DFT results

* orthorhombic TiSi$_{2}$ (Cmcm), one N atom captured by the Si monovacancy, energetically most favorable Si site: PBEsol on rescaled r²SCAN geometries (remark: not checked against measurements) log10 of the vacancies per host atom needed to trap half of the N (100 °C) -8.8, log10 of the vacancies per host atom needed to trap half of the N (400 °C) -5.1, log10 of the vacancies per host atom needed to trap half of the N (800 °C) -3.4
* cubic NiSi$_{2}$ (Fm-3m), one N atom captured by the Ni monovacancy: RPBE on rescaled r²SCAN geometries (remark: not checked against measurements) log10 of the vacancies per host atom needed to trap half of the N (100 °C) -15.0, log10 of the vacancies per host atom needed to trap half of the N (400 °C) -8.5, log10 of the vacancies per host atom needed to trap half of the N (800 °C) -5.5